{"formula": "Ru(0001) slab with H adatoms in threefold fcc sites at full monolayer coverage", "case": "surface Ru atom (bonded to 3 H and 9 Ru, and to P of the adsorbate; 0.3 Å above the adsorbate-free surface's top heavy atom) beside intact adsorbed PH3, coverage 0.99 per nm²", "xc": "r²SCAN ΔSCF on r²SCAN+rVV10 geometries", "remark": "its lab check passed, but had no case like this", "Ru 3d5/2 XPS peak position on a Fermi-referenced binding-energy scale calibrated with one measured line [eV]": 280.01, "Ru 3d5/2 relative binding energy (substrate line set to zero) [eV]": 0.02, "initial-state contribution to the Ru 3d5/2 core-level shift relative to the substrate peak [eV]": -0.08, "core-hole screening contribution to the Ru 3d5/2 BE shift relative to the substrate signal [eV]": 0.10}
{"formula": "clean RuAl(110)", "case": "surface Ru atom (bonded to 6 Al and 4 Ru, and to O and C of the adsorbate; 0.1 Å above the adsorbate-free surface's top heavy atom; one of 4 alike) beside intact adsorbed Cr(CO)6, coverage 1.00 per nm²", "xc": "RPBE ΔSCF on r²SCAN+rVV10 geometries", "remark": "its lab check passed, but had no case like this; its calibration, in a metal, may not carry over; at best metastable, as a reacted form is lower", "Ru 3d5/2 XPS peak position on a Fermi-referenced binding-energy scale calibrated with one measured line [eV]": 279.01}